Calculations on C_O + H near the interface of amorphous HfO₂ on amorphous In₃GaZn₂O₈ (0.5 Å into the amorphous In3GaZn2O8 from interface 1) with TASK (remark: one site in one model; shallow levels aren't counted; the passivant doesn't stay bonded at the defect; the defect moves or rebonds away from this site) yield a q(EF = E_VBM), a-In₃GaZn₂O₈ of 7 e and an equilibrium charge state at EF = EC in a-In₃GaZn₂O₈ of -1 e.